Simulation summary

| crystal | space group | system | functional | remark | result |
|---|---|---|---|---|---|
| Al$_{2}$GaInN$_{4}$ | P$\bar{4}$2m, #111 | [001] axis strained uniaxially by +1.6% | DFT (PBEsol) | doubtful | hole mass (harmonic mean over directions) 0.470 m_e |
| B$_{2}$MgO$_{6}$Sr$_{2}$ | C2/m, #12 | (010) plane strained biaxially by -0.75% | DFT (PBE) | doubtful | hole mass (harmonic mean over directions) 2.215 m_e |
| HfO$_{8}$SiZr$_{2}$ | I$\bar{4}$, #82 | shear strain of +4.5% between the [001] and [100] directions | DFT (PBE) | - | hole mass (harmonic mean over directions) 2.353 m_e; energy relative to the unstrained cell -0.284 meV/atom; shear stress 0.043 GPa |
| InGaO3 | R3c | +1.5% biaxial strain in the (0001) plane | GLLB-SC | - | hole mass (harmonic mean over directions) 1.885 m_e |
| O$_{6}$SnSr$_{2}$Ti | Pmm2, #25 | - | DFT (PBEsol) | doubtful | hole mass (harmonic mean over directions) 1.096 m_e |
| Al$_{8}$SSe$_{3}$Te$_{4}$ | P3m1, #156 | - | PBE+D3(BJ) | - | hole mass (harmonic mean over directions) 0.353 m_e |
| gamma-HMnO$_{2}$ | - | under 4 GPa | DFT (PBEsol) | - | hole mass (harmonic mean over directions) 1.338 m_e; largest spin moment on one atom 3.412 μB |
| Pb3S2Se | I4/mmm | +0.8% biaxial strain in the (001) plane | WC | - | hole mass (harmonic mean over directions) 0.141 m_e |
| HfKLaO$_{6}$Ti | F$\bar{4}$3m, #216 | - | DFT (PBE) | doubtful | hole mass (harmonic mean over directions) 1.345 m_e |
| Cd2SnZnO4 | Pm | - | r2SCAN+D3(BJ) | doubtful: the gap is so narrow that the bands may be inverted | hole mass (harmonic mean over directions) 0.465 m_e |
| BaCaFeH$_{6}$ | F$\bar{4}$3m, #216 | - | DFT (PBEsol) | doubtful | hole mass (harmonic mean over directions) 6.715 m_e |
| KCu3O2 | R-3m | - | r2SCAN+D4 | - | hole mass (harmonic mean over directions) 2.977 m_e |